Simulation summary

* Ca2O6SbY [R3]: r²SCAN volume 13.5 Å³/atom